* montroydite (HgO): HSE12 computed bandgap 3.0 eV; vs experimental value: band gap 2.19 eV (photoconductivity)
* rhombohedral Ba₂AsPS₆ in R3, cell parameters taken from Ca₂AsPS₆: rVV10 (remark: without LO-TO splitting) maximum zone-center phonon frequency (no LO-TO splitting) 602 cm-1
* cubic zirconium indium carbide (Zr₃InC) in Pm-3m: DFT (LDA) formation enthalpy -0.6 eV/atom
* rhombohedral Mg₂Cd₃S₄Se in R3m, biaxial ε_∥ = -0.75%, (10-10) plane: MACE-MPA-0 (machine-learned potential) energy relative to the unstrained structure 0.635 meV/atom, ⟨σ_∥⟩ (tension positive) -0.523 GPa
* cubic MgScIrPt intermetallic in F-43m: DFT-PBEsol atomic volume 16 Å^3/atom
* tetragonal Mg₃BN₃ in P4/mmm, uniaxially strained by +1% along [001]: DFT-r2SCAN lowest Γ-point phonon frequency excluding acoustic modes (imaginary reported as negative) 153.0 cm-1
* monoclinic indium aluminum oxide (InAlO₃) in C2/m: r²SCAN+D3(BJ) crystallographic density D_x 5.511 g/cm3, average nearest-neighbor distance 1.841 Å, lattice constant a 12.14 Å, b-axis lattice constant 3.143 Å, c-axis length 6.091 Å, conventional unit-cell parameter β 100.2 °
* TaWMo2C4 in P2/m: DFT-HSE06 formation enthalpy 0.0 eV/atom
* rhombohedral Mg₂AsPS₆ in R3: r²SCAN+D3(BJ) formation enthalpy -0.9 eV/atom
* rhombohedral InGa₃BSb₅ in R3m: DFT (LDA) formation enthalpy 0.1 eV/atom
* tetragonal indium gallium aluminum phosphide (InGa₂Al₂P₅) in I-4m2: DFT-HSE06 formation enthalpy -0.6 eV/atom
* rhombohedral sodium lead tin chloride (Na₂PbSnCl₆) in R3: DFT-PBEsol lowest Γ-point phonon frequency excluding acoustic modes (imaginary reported as negative) 52.66 cm-1, average electronic part of the relative permittivity 3.775, long-wavelength index of refraction (isotropic average) 1.943, birefringence (n_e − n_o) 0.000
* tetragonal molybdenum iron silicide (MoFe₃Si₂) in P4/mmm, uniaxially strained by +1.6% along [001]: DFT (LDA) atomic volume 11 Å^3/atom
* tetragonal BeGeN₂ in I-42d: DFT (LDA) atomic volume 9 Å^3/atom
* tetragonal iron oxide (FeO₂) in P4₂nm, uniaxially strained by +0.8% along [100]: DFT-HSE06 computed bandgap 1.3 eV
* CoPtB2 in Amm2: DFT-HSE06 computed bandgap 0.0 eV
* tetragonal SrRh₂B₂N in I4/mmm, under 5 GPa: DFT-r2SCAN lowest Γ-point phonon frequency excluding acoustic modes (imaginary reported as negative) 133.1 cm-1
* rhombohedral GaAl₄P₂As₃ in R3m: PET-OMat-S (machine-learned potential) G_H 42.36 GPa, Hill-averaged Young's modulus 106.0 GPa, elastic constant C11 135.0 GPa, elastic constant C12 43.62 GPa, elastic constant C13 34.59 GPa, elastic constant C33 145.6 GPa
* tetragonal platinum cobalt silicide (PtCoSi) in P4/nmm: r²SCAN-L formation enthalpy -0.4 eV/atom
* trigonal Nb₂TiSiC₄ in P3m1, [1-100]–[0001] shear strain: +3%: DFT-PBEsol (remark: without LO-TO splitting) maximum zone-center phonon frequency (no LO-TO splitting) 705 cm-1
* V3S4Se2 in P3m1, on the lattice of Sn3S4Se2: rVV10 electronic density of states near the Fermi level (within about 0.2 eV) 1.316 states/eV per atom, degree of spin polarisation around E_F 88.74 %, maximum local spin moment 1.407 Bohr magnetons
* K2MgCdP2 in P-4m2: PET-OMAD-S (machine-learned potential) elastic constant C44 15.34 GPa, Hill-averaged Poisson ratio 0.230, longitudinal sound speed in the polycrystalline material 4.349 km/s, aggregate shear-wave velocity V_S 2.576 km/s, Debye temperature (elastic) 292.1 K
* CaZr2TeO8 in Cmmm, +1.5% biaxial strain in the (001) plane: DFT-r2SCAN atomic volume 13 Å^3/atom
* orthorhombic Ba₂Zn₄AlGaCd₂ in Amm2: DFT-r2SCAN crystallographic density D_x 6.003 g/cm3, average nearest-neighbor distance 2.806 Å, lattice constant a 6.439 Å, b-axis lattice constant 6.619 Å, c-axis length 11.13 Å, mean bond length between the Cd site and its 5 nearest neighbours 2.791 Å
* tetragonal Ga₄PAs₂Sb in I-4: LC-ωPBE bulk modulus K 90 GPa
* hexagonal tantalum nickel arsenide (TaNiAs) in P6₃/mmc: MS-PBEl atomic volume 14 Å^3/atom
* tetragonal RuCo₂Al₃ intermetallic in P4/mmm: MS1 electronic density of states near the Fermi level (within about 0.2 eV) 0.273 states/eV per atom
* chalcopyrite ZnSiP₂ in I-42d: DFT-PBEsol formation enthalpy -0.3 eV/atom; vs experimental value: formation enthalpy -123.9 kJ/mol, or -0.321 eV/atom
* hexagonal hafnium molybdenum phosphide (HfMoP) in P-62m: revTPSS atomic volume 15 Å^3/atom
* Cu2CdSiSe2Te2 in Fmm2: DFT-PBEsol (remark: without LO-TO splitting) maximum zone-center phonon frequency (no LO-TO splitting) 374 cm-1
* monoclinic MgLi₂SnSSe₃ in Cm: DFT-HSE06 formation enthalpy -1.1 eV/atom
* trigonal Si₃C in P3m1, under 15 GPa: DFT-PBEsol electronic density of states near the Fermi level (within about 0.2 eV) 0.349 states/eV per atom, ⟨v_F⟩ 6.824 10⁵ m/s, ħω_p (directional average) 6.313 eV, in-plane Drude plasma frequency 6.921 eV, c-axis Drude plasma frequency 4.872 eV, ⟨ρλ⟩ (orientational average) 9.719 10⁻¹⁶ Ω m²